DFT (LDA) predicts that Ge₃Sb₂Se₃Te₃ (C2/m) (under biaxial strain of +0.8% in the (001) plane) has an average DOS within approximately ±0.4 eV of the Fermi level of 0.296 states/eV per atom, a strain-induced change in total energy of 1.185 meV/atom and a half-trace of the in-plane stress tensor (compression negative) of 0.863 GPa.
DFT-PBEsol gives WTiO₄ (P2₁/c) (ε_[100] = +2%, uniaxial) an average DOS within approximately ±0.4 eV of the Fermi level of 0.549 states/eV per atom.
PBE+D3(BJ) predicts that MoReSn₂S₈ (P3m1) has an average DOS within approximately ±0.4 eV of the Fermi level of 0.220 states/eV per atom.
PW91 predicts that ordered AgIn₀.₅Ga₀.₅Te₂ (Ama2) has an average DOS within approximately ±0.4 eV of the Fermi level of 0.204 states/eV per atom.
revPBE predicts that Ta2Nb5VN8 (P3m1) has an average DOS within approximately ±0.4 eV of the Fermi level of 0.408 states/eV per atom.
LAK predicts that W₂CrO₉ (P4/mmm) has an average DOS within approximately ±0.4 eV of the Fermi level of 0.297 states/eV per atom and a maximum atom-resolved spin moment of 1.501 μB.
DFT-PBE gives tungsten(VI) sulfide (P6/mmm) (under 4 GPa pressure) an average DOS within approximately ±0.4 eV of the Fermi level of 0.518 states/eV per atom.
DFT-r2SCAN predicts that ordered TiTa₀.₅Nb₀.₅Co₄ (R3m) (ε_[112̄0] = +1.5%, uniaxial) has an average DOS within approximately ±0.4 eV of the Fermi level of 1.309 states/eV per atom.
DFT-r2SCAN predicts that Hg6Sn2Se7Te (Pm) has an average DOS within approximately ±0.4 eV of the Fermi level of 0.232 states/eV per atom.
DFT (LDA) gives W₃ZrGeSi₇ (I4mm) an average DOS within approximately ±0.4 eV of the Fermi level of 0.283 states/eV per atom.
DFT-r2SCAN predicts that BaMgB8 (Pmn21) (remark: doubtful) has an average DOS within approximately ±0.4 eV of the Fermi level of 0.045 states/eV per atom.
DFT-PBE predicts that MoReS₂Se₂ (Pm) (+2.4% equibiaxial strain in (001), other strain components zero) has an average DOS within approximately ±0.4 eV of the Fermi level of 0.214 states/eV per atom.